At the rev-vdW-DF2 level, P(CH₃)₂ adsorbed on the Al/Cu-terminated (101) surface of θ-CuAl₂ (remark: this method missed its lab check) shows a formation energy relative to CH₄(g), PH₃(g) and H₂(g) of -0.20 eV.
At the rev-vdW-DF2 level, adsorbed SiClCH₃ on the Mo–Si-terminated t-MoSi₂(110) surface (t = tetragonal) (remark: this method missed its lab check) shows a formation energy referenced to gas-phase CH₄, SiH₄, HCl and H₂ of -1.71 eV.
According to HISS, Ti_Al near the a-Al₂O₃/a-InGaZnO₄ interface (0.5 Å into the amorphous Al2O3 from interface 2, at a site bonded to 4 O, Fermi level at the VBM of amorphous InGaZnO4, against hcp Ti and fcc Al) (remark: one site in one model; a hybrid's energy for a metal is a doubtful reference; not checked against measurements) has an E^f (q = +1) of -3.44 eV and an E^f (q = 0) of 0.53 eV.
According to HISS, H_i near the amorphous-SiO₂/β-Ga₂O₃(2̄01) heterointerface (1.5 Å into the amorphous SiO2 from interface 2, bonded to 1 O at charge +1, bonded to 1 Ga at charge -1, Fermi level at the VBM of β-Ga2O3, against H2 molecules) (remark: one site in one model; not checked against measurements) has an E^f (q = +1) of -4.18 eV and an E^f (q = -1) of 4.70 eV.